First-principles data

CuMg$_2$WO$_6$ (space group P2$_1$/c) by r2SCAN → enthalpy of formation -2.25 eV per atom
Ti6InSi (space group P-6m2) by r2SCAN → plasma frequency 2.02 eV, root mean square (RMS) electron velocity on the Fermi surface 2.00 ×10⁵ m/s, λ × ρ$_0$ 26.2 ×10⁻¹⁶ Ω m², ω$_p$,min 1.69 eV, largest principal plasma frequency 2.56 eV, electrical resistivity times electron mean free path (ρ·λ) for transport along the best axis 16.3 ×10⁻¹⁶ Ω m²
C$_8$H$_7$N$_5$O$_2$ (space group P-1) by r2SCAN with spin–orbit coupling → electronic band gap at the r2SCAN+SOC level 2.57 eV
MgAg$_4$Zn$_4$ (space group I4/mmm) by r2SCAN → C11 139 GPa, C12 57.4 GPa, C13 89.1 GPa, C33 97.1 GPa, C44 51.4 GPa, C66 14.3 GPa
MgPtZn$_4$ (space group P6/mmm) by r2SCAN → DOS(E$_F$) 0.23 per eV per atom
C28H18Br4CuF2N2O2 (space group C2) by r2SCAN+rVV10 → d$_{NN}$(Cu–O) 1.90 Å
U$_2$Ti$_3$Si$_4$ (space group P2$_1$/c) by r2SCAN → U-6d N(E$_F$) per eV per U atom 0.46, U-5f N(E$_F$) per eV per U atom 1.52, Ti-3d N(E$_F$) per eV per Ti atom 0.87, Si-3p N(E$_F$) per eV per Si atom 0.11
PbNpBr6 (space group C2/m) by r2SCAN+rVV10 → electron effective mass m* 1.80 m₀
NbV2Sn (space group P4/mmm) by r2SCAN → highest spin moment in any atom-centred sphere 1.72 μB
Mo$_6$AlSi (space group Pm-3) by r2SCAN (remark: metallic, and in good metals electrons carry most of the heat) → electronic thermal conductivity κ$_e$ at room temperature estimated using the Wiedemann-Franz law 42 W/m·K, K/G 1.80, longitudinal wave velocity 7.02 km s⁻¹, transverse acoustic velocity 3.96 km s⁻¹, average sound velocity 4.41 km s⁻¹, Debye temperature θ$_D$ 534 K, minimum phonon thermal conductivity 1.4 W/m·K
Cs$_2$CoAt$_4$ (space group P2$_1$/m) by r2SCAN+rVV10 → d$_{NN}$(Co–At) 2.66 Å, d$_{NN}$(Cs–At) 3.83 Å
HfNi6Sn (space group P4/mmm) by r2SCAN → hyperbolic window width 0.00 eV, mean imaginary dielectric constant ε₂ due to interband transitions at wavelengths of 800 to 2500 nm 47
La2IrAu3Ge4 (space group P4mm) by r2SCAN → C11 170 GPa, C12 78.2 GPa, C13 94.2 GPa, C33 167 GPa, C44 48.7 GPa, C66 33.2 GPa
La3Ni4In4 (space group Immm) by r2SCAN → maximum ρλ over the transport axes 29.9 ×10⁻¹⁶ Ω m²
ScMo$_2$ (space group P6$_3$/mmc) by r2SCAN → imaginary part of the dielectric constant due to interband transitions at 0.5 eV 102, imaginary part of the dielectric constant due to interband transitions at 0.75 eV 57, imaginary part of the dielectric constant due to interband transitions at 1 eV 47, imaginary part of the dielectric constant due to interband transitions at 1.25 eV 45, imaginary part of the dielectric constant due to interband transitions at 1.5 eV 39, imaginary part of the dielectric constant due to interband transitions at 2 eV 24
KPr(SO$_4$)$_2$ (space group P-1) by r2SCAN → C11 83.4 GPa, C12 31.3 GPa, C13 41.5 GPa, C22 106 GPa, C23 32.1 GPa, C33 68.9 GPa